Simulation summary

formula & symmetry & case & theory & remark & result \\
\hline
α-cristobalite SiO2(101) with 4.9 single silanols per nm² & - & Ni atom (in C3NiO3; bonded to 3 C, and to O of the surface) of the adsorbed product of the step Ni(CO)4 → Ni(CO)3* + CO, coverage 0.61 per nm² & HSE06 ΔSCF on r2SCAN+rVV10 geometries & its lab check passed, but had no case like this; its calibration, in a metal, may not carry over; the product may have lower forms; less sure for a transition metal in a compound & Ni 2p3/2 core ionization energy (relative to the vacuum level of the surface with no adsorbate, calibrated using one experimental peak) 860.19 eV \\
near-interface interstitial H atom in the HfO2-on-GaN(0001) stack & - & 1.1 Å into the amorphous HfO2 from interface 1, the Ga face, (0001), of GaN against HfO2, bonded to 1 O at charge +1, bonded to 1 Ga + 1 Hf at charge -1, Fermi level at the VBM of GaN, against H2 molecules & r²SCAN & one site in one model; its depth differs with its charge; not checked against measurements & formation energy (q = -1) 3.35 eV \\
Na at the Σ9 (114)[1-10] symmetric tilt grain boundary in bcc Mo & - & one solute atom per 0.84 nm² & r²SCAN & not checked against measurements & free-surface segregation energy, ΔE_seg^FS, relative to substitutional solute in bulk Mo, with the solute where cleavage leaves it (negative = segregation favored) -3.55 eV \\
amorphous In-Ga-Zn-O (In:Ga:Zn = 1:4:1) & - & O atom (of a hydroxyl; neighbours Ga at 1.93 Å (which has 4 O), Ga at 1.98 Å (5 O); H at 1.003 Å; 1.0 Å from the defect) at interstitial H (charge +1; as a hydroxyl; nearest metals Ga at 2.3 Å, Ga at 2.4 Å, Ga at 2.7 Å, Ga at 3.0 Å and Ga at 3.0 Å) & LAK on r2SCAN geometries & such values missed their lab check; a learned potential made the glass & ¹⁷O quadrupolar coupling constant C_Q 5.00 MHz; quadrupolar asymmetry parameter ηQ 0.62 \\
gaseous Mn(CF3)(CO)4⁺ & - & doublet, cation of: tetracarbonyl(trifluoromethyl)manganese & ωB97X-D3(BJ) & a ground state's spin is unsure & min. Hirshfeld spin on one CO ligand -0.02; highest spin population of a single coordinated CO from Hirshfeld analysis 0.04 \\
periodic bulk crystal of SrF2 & Fm-3m & etch reaction SrF2(s) + CH3COOH(g) → SrF(CH3COO)(g) + HF(g) & HSE06-D3(BJ)//r2SCAN+rVV10 & only r2SCAN+rVV10 has a lab check's verdict & net reaction energy per atom removed 4.18 eV \\
gas-phase ion-pair formation e⁻ + LaCl3(PMe3) → LaCl2(PMe3)⁺ + Cl⁻ + e⁻ & - & - & PBE0-D3(BJ)//ωB97X-D3(BJ) & not checked against measurements & thermodynamic threshold energy at 0 K 6.93 eV \\
monoclinic HfO2 & - & Y–Ti complex (Y_Hf–Ti_Hf), charge 0, spin 1/2, about C1 symmetry, nucleus: Y with 7 O at 2.15 to 2.46 Å, part of the defect, 4.54 Å from the atom with the most spin & r2SCAN on HSE06 geometries & a lower, rearranged state exists & site spin magnetisation (Voronoi-cell integration) 0.006 electrons \\
amorphous In-Ga-Zn-O (In:Ga:Zn = 10:1:1) & - & O atom (bonded to 3 In and 1 Ga; 2.95 Å from the defect) at an O vacancy holding one H (charge +1; as H on metal; the missing O was bonded to 3 In and 1 Ga; nearest metals Ga at 1.8 Å, In at 2.2 Å, In at 2.5 Å, In at 2.8 Å and In at 3.6 Å) & LAK on r2SCAN geometries & such values missed their lab check; a learned potential made the glass; the structure isn't a minimum in HSE06 & ¹⁷O quadrupolar coupling constant C_Q -2.58 MHz \\
ordered Hf0.5Zr0.5O2 & Pc & Fe at the Hf position (Fe_Hf), spin-5/2 center of approximate C1 symmetry in the +1 charge state, polar o-phase, Hf and Zr ordered on alternate (001) planes & PBEsol on HSE06 geometries & a lower, rearranged state exists; not a gapped ground state in this method & total spin population on the Fe atoms 3.25 electrons; total spin population on the Hf atoms 0.01 electrons; total spin population on the O atoms 1.73 electrons; total spin population on the Zr atoms 0.02 electrons \\
an adlayer of atomic N on Al/Ru-terminated RuAl(110) & - & 1.01 nm² cell & rev-vdW-DF2 & not checked against measurements; the surface itself rearranges & ΔEf per adsorbate at 11.8 nm^-2 vs. N2(g), mean -0.20 eV \\
4H-SiC & - & H–vacancy complex (H_i–V_C), at a hexagonal (h) C lattice site, total spin moment 1 μB in the +2 charge state and 0 μB in the +1 charge state, a metastable rather than ground state in the +1 charge state & r²SCAN & one charge is never the lowest (negative U); other motions may carry the capture; such barriers missed their lab check, and real ones can be far lower & Marcus barrier for electron capture in charge state +2 0.91 eV \\
Ge(111):F with one F per top Ge & - & etch step (*Ge)2GeF2 + Br(g) → (*Ge)GeBrF2 + *Ge• (Br• breaking the Ge-Ge back bond; once the site has reacted with 1 F2), periodic surface cell, 1.25 nm² in area & r2SCAN+rVV10 & an adsorbed atom starts beneath the surface; its electronic state is in doubt; without the halogen atom's spin-orbit coupling & zero-point energy correction to the reaction energy, from separated reactants to product 0.01 eV \\
H transfer from adsorbed CHOH to the Si/Ti-terminated C54-TiSi2(131) surface (unit cell with a < b < c) to give HCO* and H* & - & - & rev-vdW-DF2 & - & r(O···H) of the scissile bond in the transition structure 1.30 Å; transition-state imaginary-mode wavenumber with immobile slab atoms, sign dropped 1331 cm^-1; q_Bader(ads) at the TS -1.40 e; zero-point energy correction to the forward activation energy -0.16 eV \\
one adsorbed Sb atom on an W(110) substrate & - & - & r2SCAN+rVV10 & - & d_min(adatom–W) at the lowest-energy adsorption site 2.71 Å; adatom height at the lowest-energy site, relative to the outermost atom of the clean surface 2.15 Å; Bader charge in the most favourable adsorption site -0.35 e; magnitude of the adatom's Hirshfeld magnetic moment (spin only) at the lowest-energy site 0.00 μB \\
Ge(001) with an overlayer of GeO2 & - & O atom (bonded to 2 Ge at 1.75 to 1.78 Å with an angle of 135°; 3.6 Å from the defect's centre; 0.8 Å into the amorphous GeO2 from the interface) at a Ge dangling bond (backed by three Ge) (charge -1; 1.3 Å into the Ge from the interface) in a stack & r2SCAN ΔSCF on HSE06 geometries & atoms' shifts narrowly missed their lab check; one small model of the interface & O 1s binding energy shift relative to the average inside the defect-free amorphous GeO2 -1.54 eV \\